Computed values

HSEsol run on C4H8N10O8 (space group P-1), at 4.5 GPa finished: calculated band gap Eg = 3.56 eV
DFT (LDA) run on MnGa2BiO8 (space group Cmmm) finished: calculated band gap Eg = 0.00 eV
DFT (LDA) run on Pb2PdAgPt4 (space group I4/mmm, no. 139) finished: calculated band gap Eg = 0.00 eV
DFT-HSE06 run on CuMgBa (space group P4/nmm, no. 129), +2% equibiaxial strain in (001) finished: calculated band gap Eg = 0.00 eV
N12-SX run on Pb7STe6 (space group C2/m, no. 12) finished: calculated band gap Eg = 1.12 eV
optB88-vdW run on YAg2NaCl6 (space group R3, no. 146) finished: calculated band gap Eg = 2.82 eV
B3LYP run on AlBrF (space group P-1, no. 2) finished: calculated band gap Eg = 4.55 eV
DFT-HSE06 run on Hg2ZnMgTe4 (space group I-42m, no. 121), +1% equibiaxial strain in (001) finished: calculated band gap Eg = 1.13 eV
DFT-PBEsol run on Al3Co2Fe2Si (space group P4/mmm, no. 123), P4/mmm-type order, 25% pairs of dissimilar atoms finished: calculated band gap Eg = 0.00 eV
DFT-HSE06 run on MgCa5Te5S (space group Cm, no. 8), -1.5% equibiaxial strain in (100) finished: calculated band gap Eg = 2.29 eV
DFT-HSE06 run on ZnCdNa2F6 (space group Fm-3m, no. 225) finished: calculated band gap Eg = 4.89 eV
PBE0 run on In3GaPAs3 (space group P3m1), -0.75% biaxial strain in the (0001) plane finished: calculated band gap Eg = 1.24 eV